Compound; Symmetry; Case; Method; Average distance from each atom to its closest neighbor [Å]; Vertical distance between the film's topmost and bottommost nuclei [Å]; Minimum nearest-neighbour distance [Å]
SnNi2Zr2(100); #136; film 7.0 angstroms in thickness; DFT (r2SCAN); 2.569; 5.755; 2.468
dicalcium manganate (Ca2MnO4); #55; (010)-oriented surface, film 13.9 angstroms in thickness; hybrid DFT (HSE06); 2.004; 12.69; 1.852